Computed values

crystal & space group & case & functional & calculated smallest direct gap [eV] & experimental value \\
\hline
zinc-blende GaP & F-43m & - & GW (G₀W₀@PBEsol) & 2.400 & smallest direct gap = 2.78 eV (zincblende, 300 K) \\
zirconium(IV) selenide & - & free-standing 2D crystal, +6% uniaxial strain in its plane, at right angles to a shortest lattice vector, other dimensions held & DFT (PBEsol) & 0.759 & - \\
Ga2AlAs3 & Imm2 & +1.6% uniaxial strain along [010], other dimensions held & DFT (PBEsol) & 0.459 & - \\
AlB5N6 & Pm & - & r2SCAN+rVV10 & 2.985 & - \\
paraelectric SnPS3 & - & +1.5% biaxial strain in the (001) plane, other dimensions held & DFT (PBE) & 1.965 & - \\
spinel cadmium indium oxide & Fd-3m, #227 & -3% biaxial strain in the (110) plane, other dimensions held & DFT (PBE) & 1.218 & - \\
zirconium(IV) molybdate & - & free-standing 2D crystal & DFT (PBEsol) & 3.363 & - \\
tetragonal magnesium difluoride & - & -4.5% uniaxial strain along [100], other dimensions held & GW (G₀W₀@PBE) & 11.72 & unstrained MgF2 (P42/mnm): optical gap = 11.8 eV (single crystal) \\
InGa2N3 & Imm2, #44 & - & GW (G₀W₀@PBEsol) & 1.227 & - \\
TaO2H & P4/mmm, #123 & - & DFT (PBEsol) & 1.337 & - \\
stannite Cu2HgSiTe4 & - & - & r2SCAN meta-GGA & 0.317 & - \\
Pb3Sc2O5F2 & I4/mmm, #139 & - & HSE06 hybrid DFT & 3.492 & - \\